{"formula": "MgY3Ag4", "sg": "P4/mmm", "case": "In at the Ag position, 1 in every 16 substituted", "xc": "r²SCAN", "substitutional energy [eV]": -0.61}
{"formula": "MgLaCuP2", "sg": "P3m1", "case": "Sb at the Mg position, 1 in every 6 substituted", "xc": "HSE06", "remark": "doubtful: it includes the strain energy of another functional's geometry", "substitutional energy [eV]": 3.36}
{"formula": "Ca2ScBiO6", "sg": "P21/c", "case": "Sn at the Bi position, 1 in every 4 substituted", "xc": "LDA", "remark": "doubtful: it includes the strain energy of another functional's geometry", "substitutional energy [eV]": -1.20}
{"formula": "La3Cu", "sg": "Pnma", "case": "Sr at the La position (15-fold site), 1 in every 24 substituted", "xc": "r²SCAN+SOC", "remark": "doubtful: it includes the strain energy of another functional's geometry", "substitutional energy [eV]": 0.37}